## SrBiO2Br (space group Cmcm), Sn on Bi's site, in the growth that favours it most
r²SCAN with HSE06 band edges results
formation energy with the Fermi level at midgap: 0.98 eV

## scheelite-type SrZnF4, point defect S_F, in the growth environment that most promotes this defect
r²SCAN with HSE06 band edges results
remark: further charges may be stable
formation energy with the Fermi level at midgap: 2.45 eV